Calculated properties

Within DFT-PBE, Na$_2$Bi$_2$S$_3$Te [Cm] (uniaxial strain ∥ [100]: +1.6%) is found to have an effective mass of electrons of 0.22 m0. CaSrSn2O6 [Fm-3m] was studied in PW91 (remark: doubtful), where its m$_h$* (harmonic average over directions) equals 1.031 m0. HfZr$_3$O$_8$ [P$\bar{4}$m2] was studied in DFT-PBE, where its calculated E$_g$ (direct) equals 4.174 eV. Within DFT-PBE, CaGaSnH [P3m1] (remark: doubtful) is found to have a ⟨d$_{NN}$⟩ of 2.186 Å. Within DFT (LDA), sodium metaphosphate (NaPO$_3$) [R$\bar{3}$c] is found to have a m$_h$* (harmonic average over directions) of 1.603 m0. LuGa3O6 [Cm] was studied in DFT-PBE, where its ⟨d$_{NN}$⟩ equals 1.899 Å, its lattice parameter along the a axis equals 11.83 Å, its length of lattice vector b equals 3.261 Å, its lattice parameter c equals 7.044 Å and its conventional unit-cell parameter β equals 110.4 degrees. Within DFT-PBE, CdHgZn2S4 [P3m1] is found to have a minimum optical phonon frequency ω$_{min}$ at the Γ point (imaginary modes negative) of 29.31 cm^-1. Within PET-MAD-S 1.6 (machine-learned potential), BeCd$_4$Zn$_3$Te$_8$ [Pm] (under biaxial strain of +2% in the (100) plane, other dimensions fixed) is found to have an energy difference ΔE with respect to the unstrained lattice of 7.192 meV/atom and an avg. in-plane stress (+ = tension) of 1.794 GPa.